{"compound": "SnMoO₃", "space_group": "#14", "method": "r²SCAN+rVV10", "heat of formation [eV/atom]": -1.8}
{"compound": "c-Si", "method": "HSE", "heat of formation [eV/atom]": 0.0}
{"compound": "SrZrO₃", "space_group": "#62", "method": "r²SCAN", "heat of formation [eV/atom]": -3.6, "measured": "formation enthalpy -1767.3 kJ/mol (298 K)"}
{"compound": "InCr₂BS₆", "space_group": "#11", "method": "r²SCAN+rVV10", "heat of formation [eV/atom]": -0.7}
{"compound": "antiperovskite FeCo₃N", "method": "r²SCAN", "heat of formation [eV/atom]": 0.0}
{"compound": "TiTaF7", "space_group": "P21", "method": "r²SCAN+U+rVV10", "heat of formation [eV/atom]": -3.4}
{"compound": "HfTiSe₃", "space_group": "#12", "method": "r²SCAN+rVV10", "heat of formation [eV/atom]": -1.4}
{"compound": "BaCa₂MnPHF₄", "space_group": "#160", "method": "HSE", "heat of formation [eV/atom]": -2.7}
{"compound": "BiIr2O6", "space_group": "P-31m", "method": "r²SCAN", "heat of formation [eV/atom]": -0.9}
{"compound": "Ni3Mo8N12", "space_group": "C2/m", "method": "r²SCAN", "heat of formation [eV/atom]": -0.4}
{"compound": "Zn₄HfN₄", "space_group": "#63", "method": "r²SCAN", "heat of formation [eV/atom]": -0.5}
{"compound": "Sr3InRuO6", "space_group": "R-3c", "method": "r²SCAN", "heat of formation [eV/atom]": -2.3}